DFT results

| crystal | system | functional | remark | result |
|---|---|---|---|---|
| monoclinic HfO2 | pair made of tungsten incorporated on the hafnium sublattice and magnesium incorporated on the hafnium sublattice, charge 0, atom: O with 1 W at 1.82 Å, 1 Hf at 2.16 Å and 1 Mg at 2.38 Å, 1.8 Å from the defect | r2SCAN | - | ground-state partial charge on oxygen from Bader analysis -1.11 e; Bader charge difference Δq of O (defective minus pristine crystal) 0.18 e |
| α-cristobalite SiO2 (101) with silanol number αOH = 4.9 nm⁻² (single silanols) | O atom (in CH3O3Zn; bonded to 2 O) of the adsorbed product of the step O-ZnMe* + O3 → O-Zn(OOOMe)* (earlier: ZnMe2 binds at O-H and loses Me as CH4), at a coverage of 0.61/nm² | r²SCAN on r²SCAN+rVV10 geometries | the product may have lower forms | initial-state Bader charge of O (no core hole) -0.07 e |